formula & case & theory & remark & result \\
\hline
Ni$_3$GaTe$_2$ & freestanding sheet, double layer, interlayer rotation 180°, Te–Te eclipsed across the interface & DFT-LDA & - & DOS near E$_F$ (about ±0.2 eV) 0.626 states/eV per atom; interlayer binding energy E$_b$ of the two sheets 0.201 J m⁻² \\
TaNbCSe$_2$ & freestanding sheet & HSE12s & doubtful & DOS near E$_F$ (about ±0.2 eV) 0.186 states/eV per atom \\
Mn2SSe2 & sheet, two layers, parallel, Se over S & HSE12s & - & DOS near E$_F$ (about ±0.2 eV) 0.223 states/eV per atom; spin polarization P close to the Fermi level 100 %; largest local magnetic moment (spin contribution) 4.357 μB \\
nickel(II) telluride (NiTe) & freestanding sheet, untwisted bilayer, Te over a subsurface Te site of the other layer & DFT-LDA & - & DOS near E$_F$ (about ±0.2 eV) 0.798 states/eV per atom \\
SnZnS2 & sheet, two layers, turned 180°, S over a hollow & TASK & - & DOS near E$_F$ (about ±0.2 eV) 0.251 states/eV per atom \\
cobalt(II) selenide (CoSe) & freestanding sheet, parallel-stacked bilayer with Se in the hollow position & HSEsol & - & DOS near E$_F$ (about ±0.2 eV) 0.522 states/eV per atom \\
InSb$_2$Te$_4$ & freestanding sheet, two monolayers stacked with a 180° twist, tellurium above deeper-lying tellurium & r²SCAN+D3(BJ) & doubtful & DOS near E$_F$ (about ±0.2 eV) 0.474 states/eV per atom \\
TaSe2 & sheet, two layers, turned 180°, Se over Se & vdW-DF3-opt2 & - & DOS near E$_F$ (about ±0.2 eV) 0.574 states/eV per atom \\
Ni$_3$GeTe$_2$ & freestanding sheet, bilayer, 180° twist, Te on top of Ge & r²SCAN+D3(BJ) & - & DOS near E$_F$ (about ±0.2 eV) 0.543 states/eV per atom; interlayer binding energy E$_b$ of the two sheets 0.568 J m⁻² \\
Mn$_2$Ga$_2$Se$_5$ & freestanding sheet, untwisted bilayer, Se over a subsurface Se site of the other layer & DFT-LDA & - & DOS near E$_F$ (about ±0.2 eV) 0.286 states/eV per atom; largest local magnetic moment (spin contribution) 4.071 μB \\